Computed values

Crystal, System, Functional, Remark, Result
P replacing one Si atom near the interface of the Si3N4/Si(001) stack after H addition, 9.3 Å into the Si from interface 1, DFT-r2SCAN, one site in one model; the passivant doesn't stay bonded at the defect; its depth differs with its charge; not checked against measurements, "binding energy relative to an isolated H atom with the Fermi level at Si midgap (positive = bound) 1.18 eV; BE relative to gas-phase atomic H (E_C − E_F = 0 in Si, positive = favorable binding) 1.56 eV"
C on O's site with added H near the interface of amorphous SiO2 on amorphous InGaZnO4, 1.2 Å into the amorphous SiO2 from interface 1, HISS, one site in one model; includes a wider rearrangement of the stack; an unsure charge correction; its depth differs with its charge; not checked against measurements, "hydrogen binding energy (positive when bound, relative to the free atom) for a charge-conserving reaction at q = +2 1.76 eV"
a Si dangling bond (backed by two N and one O) with added H near the interface of Si2N2O on Si(001), 3.4 Å into the amorphous Si2N2O from interface 2, DFT-r2SCAN, one site in one model; a lower structure may be missing; not checked against measurements, "binding energy relative to an isolated H atom with the Fermi level at Si midgap (positive = bound) 2.72 eV; BE relative to gas-phase atomic H (E_C − E_F = 0 in Si, positive = favorable binding) 3.10 eV"
"near-interfacial V_O defect with one H atom added, a-ZrO2 on a-Al2O3", 0.9 Å into the amorphous Al2O3 from interface 1, DFT-HSE06, one site in one model; includes a wider rearrangement of the stack; a nearby site is lower; a lower state of another sort isn't counted; not checked against measurements, "hydrogen binding energy (positive when bound, relative to the free atom) for a charge-conserving reaction at q = +1 3.57 eV"
(V_O + H) near the interface of polar-oriented GaN with overlying SiO2, "5.8 Å into the amorphous SiO2 from interface 1, the Ga face, (0001), of GaN against SiO2", DFT-r2SCAN, one site in one model; not checked against measurements, "hydrogen binding energy (positive when bound, relative to the free atom) for a charge-conserving reaction at q = 0 2.29 eV; H binding energy E_b (free-atom reference, positive if bound, E_F at the GaN CBM) 2.90 eV"
V_O–H pair near the Al2SiO5/GaN(0001) heterointerface, "0.8 Å into the amorphous Al2SiO5 from interface 1, the Ga face, (0001), of GaN against Al2SiO5", HISS, one site in one model; a lower structure may be missing; the passivant doesn't stay bonded at the defect; not checked against measurements, "hydrogen binding energy (positive when bound, relative to the free atom) for a charge-conserving reaction at q = +2 0.58 eV; energy cost of removing the bound H as a free atom with the Fermi energy at the valence band edge E_v of GaN 5.22 eV; H binding energy E_b (free-atom reference, positive if bound, E_F at GaN midgap) 3.19 eV"
H-decorated O vacancy near the Al2O3 interface on the As-terminated In0.5Ga0.5As(001) surface, "5.2 Å into the amorphous Al2O3 from interface 1, the upper As-terminated (001) face of In0.5Ga0.5As against Al2O3", DFT-HSE06, one site in one model; not checked against measurements, "hydrogen binding energy (positive when bound, relative to the free atom) for a charge-conserving reaction at q = +1 3.48 eV"
N on C's site with added H near the interface of nitrided SiO2 on the polar faces of 4H-SiC, "3.8 Å into the 4H-SiC from interface 1, the Si face, (0001), of 4H-SiC against nitrided SiO2", HISS, one site in one model; not checked against measurements, "hydrogen binding energy (positive when bound, relative to the free atom) for a charge-conserving reaction at q = 0 2.41 eV; H binding energy E_b (free-atom reference, positive if bound, E_F at 4H-SiC midgap) 0.35 eV; E_bind(H) (isolated-atom reference, exothermic positive, E_F = E_CBM of 4H-SiC) 2.19 eV"
(V_N + H) near the interface of polar-oriented Al0.25Ga0.75N with overlying Si3N4, "1.4 Å into the amorphous Si3N4 from interface 2, the N face, (000-1), of Al0.25Ga0.75N against Si3N4", DFT-r2SCAN, one site in one model; not checked against measurements, "hydrogen binding energy (positive when bound, relative to the free atom) for a charge-conserving reaction at q = +1 0.97 eV; hydrogen binding energy (positive when bound, relative to the free atom) for a charge-conserving reaction at q = 0 3.64 eV; H binding energy E_b (free-atom reference, positive if bound, E_F at the Al0.25Ga0.75N CBM) 2.59 eV"
"near-interfacial V_O defect with one H atom added, a-La2O3 on a-SiO2", 1.8 Å into the amorphous La2O3 from interface 1, DFT-r2SCAN, one site in one model; a nearby site is lower; a lower state of another sort isn't counted; not checked against measurements, "hydrogen binding energy (positive when bound, relative to the free atom) for a charge-conserving reaction at q = +1 3.60 eV"
B replacing one Si atom near the interface of the HfO2/Si(001) stack after H addition, "0.0 Å into the amorphous HfO2 from interface 1, the upper (001) face of Si against HfO2", DFT-HSE06, one site in one model; includes a wider rearrangement of the stack; the passivant doesn't stay bonded at the defect; not checked against measurements, binding energy relative to an isolated H atom with the Fermi level at the Si valence band maximum (positive = bound) 3.43 eV; binding energy relative to an isolated H atom with the Fermi level at Si midgap (positive = bound) 2.87 eV
an N vacancy with added H near the interface of Si3N4 on the polar faces of GaN, "6.0 Å into the GaN from interface 2, the N face, (000-1), of GaN against Si3N4", DFT-r2SCAN, one site in one model; the passivant doesn't stay bonded at the defect; not checked against measurements, "energy cost of removing the bound H as a free atom with the Fermi energy at the valence band edge E_v of GaN 3.14 eV; H binding energy E_b (free-atom reference, positive if bound, E_F at GaN midgap) 1.96 eV"